DFT results

Q: What does r2SCAN+rVV10 give for atomic N adsorbed on bare 4H-SiC(11-20) (areal density of adsorbates: 0.93 nm⁻²) (remark: a bond of the surface opens)?
A: The net charge of the adsorbed species by Bader partitioning is -1.98 e, the VL shift upon adsorption is 0.08 eV and the absolute net spin population of the adsorbate from Hirshfeld analysis is 0.17 μB.

Q: What does r2SCAN+rVV10 give for the band of the torsion of OH bonded to Hf (mixed with the antisymmetric Zr-Cl stretch of Cl bonded to Zr; one mode per cell) at the reacting site after the step Hf-O-H* + ZrCl4 → Hf-O-ZrCl3* + HCl (earlier: HfCl4 binds at O-H and loses Cl as HCl, then H2O replaces the grafted group's Cl with OH, releasing HCl (three times)) on (101) surface of α-cristobalite SiO2 with 4.9 Q³ silanols/nm² (1.6 nm² surface cell) (remark: the product may have lower forms; less sure, as it couples to atoms that were held)?
A: The relative contribution of the named vibration to the band is 51 %.

Q: What does HISS give for Pb at the Zr position in monoclinic ZrO2 (spin state with total moment 1 μB for defect charge +1 and 0 μB for defect charge 0) (remark: the host also self-traps holes; such values missed their lab check)?
A: The vertical absorption energy for exciting a valence band electron to the defect at charge +1 is 2.21 eV.

Task: estimate the harmonic transition-state theory on r2SCAN+rVV10//rev-vdW-DF2 result for the reaction Mo(CH3C(CH2)(CH3)N)((CH3)3CN)* → Mo((CH3)3CN)* + CH3C(CH2)(CH3)N* on Si-terminated Mo5Si3(110) (remark: the same calculation in rev-vdW-DF2 missed its lab check on barriers).
Answer: log10 k_fwd (s⁻¹) at 200 °C -0.5, log10 k_fwd (s⁻¹) at 300 °C 1.9, log10 k_fwd (s⁻¹) at 400 °C 3.6 and log₁₀(k_−1/s⁻¹), reverse step, per site with θ = 1 for each reacting adsorbate, T = 300 °C 5.9